Calculations on ordered FePd6Zn0.5Hg0.5 (#139) with PET-OMat-S (machine-learned potential) yield an average volume per atom of 15.2 Å³ per atom.
With mBEEF, we obtain for a (0 1 0)-oriented Mg4La2PtCu surface (#38) (10.8 Å film) (remark: doubtful: it includes the strain energy of another functional's geometry) a surface energy γ of 0.96 J m⁻².
Calculations on Cd2HgS2Se (Imm2) with PET-MAD-S 1.6 (machine-learned potential) yield a heat of formation of -0.62 eV per atom.
Calculations on P_O (site 1 of 9) in La4LuScO9 (#8) (1 in 18) with HSE06 yield a computed largest energy gap near the Fermi level of 1.870 eV, a computed HOMO-LUMO energy gap ΔE_HL of 1.574 eV, a total spin moment m_s of the cell of 1 μ_B and a largest local magnetic moment (spin contribution) of 0.536 μ_B.
With PBEsol, we obtain for Au_Ir in IrPt2Ni9 (#123) (1 in 4) a lattice parameter a of 3.597 Å, a c of 10.78 Å, an avg. dopant–NN distance (12 neighbors) of 2.571 Å and a relative change in volume per atom of 0.543 %.
Calculations on the (010) surface of USi (Pnma) (3.5 Å film) with PBEsol+SOC yield a vacuum work function of 4.51 eV.
Calculations on Ir_Co (8-fold site) in FeCo3Al2 (#123) (1 in 12) with PBEsol yield a total spin moment m_s of the cell of 20.45 μ_B and a largest local magnetic moment (spin contribution) of 2.820 μ_B.
With HSE06, we obtain for a (0 1 0)-oriented ZrCoSi surface (#62) (3.8 Å film) a density of electronic states g(E) within roughly 0.2 eV on either side of the Fermi level of 0.494 states/eV per atom.
Calculations on TiPt (#62) with TM yield a density of electronic states g(E) within roughly 0.2 eV on either side of the Fermi level of 0.672 states/eV per atom.
Calculations on a (11-20)-oriented GaAl3BAs5 surface (#160) (5.8 Å film) with r2SCAN yield a CBM depth below vacuum of 4.74 eV.
Calculations on Ta_Pt in L12 Pt3Ag (1 in 24) with SevenNet-l3i5 (machine-learned potential) yield an energy of substitution of -2.19 eV.
With r2SCAN, we obtain for Ba2Cu3AgO4 (#12) a crystal density of 6.217 g/cm3, an average nearest-neighbor distance of 2.003 Å, a lattice parameter a of 11.59 Å, a b of 5.677 Å, a c of 5.860 Å and a conventional-cell β of 118.0 deg.
Calculations on Hg substituting for In (site 1 of 2) in Y3Sc3In2N8 (Pm) (1 in 4) with r2SCAN yield an energy of substitution of 3.14 eV.
With LDA, we obtain for In4Ga2As3Sb3 (Pm) a density of electronic states g(E) within roughly 0.4 eV on either side of the Fermi level of 0.083 states/eV per atom.
With optPBE-vdW, we obtain for Al_Fe (next to 8 Fe) in Fe6Co2PtNi (#99) (3.33% Al) a density of electronic states g(E) within roughly 0.4 eV on either side of the Fermi level of 0.918 states/eV per atom, a near-E_F spin polarization of -49.77 %, a total spin moment m_s of the cell of 97.38 μ_B and a largest local magnetic moment (spin contribution) of 2.801 μ_B.
With PBEsol, we obtain for neutral V_Sn in Ag2SnTe3 (#9) (36-atom cell) an average outward displacement of the defect's nearest neighbors of -0.474 Å and a maximum change in position of a host atom of 0.602 Å.
With r2SCAN+D3(BJ), we obtain for PdNb2S4Se2 (#12) a lattice parameter a of 12.12 Å, a b of 3.304 Å and a c of 9.955 Å.
Calculations on CaYIrZn (#5) with r2SCAN+SOC yield a density of electronic states g(E) within roughly 0.4 eV on either side of the Fermi level of 0.605 states/eV per atom.
Calculations on Ag2TaPO6 (#12) with PBEsol (remark: doubtful) yield a hole effective mass (harmonic mean over directions) of 6.620 mₑ.
Calculations on a (1 0 0)-oriented Ti2NbC surface (#12) (9.9 Å film) with HSE06 yield a density of electronic states g(E) within roughly 0.2 eV on either side of the Fermi level of 0.741 states/eV per atom.
With PBEsol+D3(BJ), we obtain for S_O (site 3 of 4) in K6CuSi2O8 (#2) (12.5% S) (remark: doubtful) a computed largest energy gap near the Fermi level of 1.143 eV.
With HSE06, we obtain for neutral In_i in InGa6P7 (#1) (28-atom cell) a computed largest energy gap near the Fermi level of 0.634 eV and a computed HOMO-LUMO energy gap ΔE_HL of 0.000 eV.
Calculations on neutral Cs_i in CsLaIn2Br6 (#146) (30-atom cell, from the pure elements) with PBEsol yield a ΔE_f of -0.34 eV.
Calculations on a (1 0 0)-oriented ordered GaP0.8As0.2 surface (#119) (7.8 Å film) with HSE06 yield a computed band gap E_g of 1.85 eV. Experiment gives bulk GaP0.8As0.2 (alloy, F-43m) a band gap of 2.06 eV (polycrystal, indirect, photovoltaic and luminescence).